r²SCAN predicts that Hf2 Ir1 Mn3 in R-3m has a cell volume per atom of 15.9 Å3/atom.
r2SCAN+rVV10 gives Cs2 F1 Hg1 in C2/m a cell volume per atom of 38.3 Å3/atom.